Computed values

| compound | symmetry | case | theory | result |
|---|---|---|---|---|
| tetragonal Fe₆InSb | P4/mmm, No. 123 | biaxially strained by +3.6% in the (001) plane, cell otherwise fixed | PBEsol+DMFT | largest long-lived d-shell local moment in the paramagnetic state 2.219 μB; largest instantaneous d-electron local moment 2.553 μB |
| SrRu2Se6 | P-31m | - | PBEsol+DMFT | largest long-lived d-shell local moment in the paramagnetic state 0.071 μB; largest instantaneous d-electron local moment 1.401 μB; quasiparticle mass enhancement 1/Z 1.125 |
| cubic GaMo₄Se₄Te₄ | F4̄3m, No. 216 | - | PBEsol+DMFT | largest long-lived d-shell local moment in the paramagnetic state 0.270 μB; largest instantaneous d-electron local moment 1.748 μB; quasiparticle mass enhancement 1/Z 1.170 |
| MoCoCu2 | P4/mmm | on the lattice of MoCoNi2 | PBEsol+DMFT | largest long-lived d-shell local moment in the paramagnetic state 0.455 μB; largest instantaneous d-electron local moment 1.853 μB; quasiparticle mass enhancement 1/Z 1.388 |
| monoclinic Hf₂NbS₈Sn | P2/m, No. 10 | - | PBEsol+DMFT | largest long-lived d-shell local moment in the paramagnetic state 0.255 μB; largest instantaneous d-electron local moment 1.671 μB; quasiparticle mass enhancement 1/Z 1.124 |
| Co6Sn5Al | Cmmm | on the lattice of Co6Ga5Al | PBEsol+DMFT | largest long-lived d-shell local moment in the paramagnetic state 0.198 μB; largest instantaneous d-electron local moment 1.250 μB; quasiparticle mass enhancement 1/Z 1.377 |
| hexagonal Mo₂NbSe₄Te₂ | P6̄m2, No. 187 | uniaxially strained by +1.6% along [112̄0] | PBEsol+DMFT | largest long-lived d-shell local moment in the paramagnetic state 0.266 μB; largest instantaneous d-electron local moment 1.768 μB; quasiparticle mass enhancement 1/Z 1.125 |
| tetragonal Al₂FeIr₂MnZr₂ | P4̄m2, No. 115 | - | PBEsol+DMFT | largest long-lived d-shell local moment in the paramagnetic state 1.376 μB; largest instantaneous d-electron local moment 2.238 μB; quasiparticle mass enhancement 1/Z 1.971 |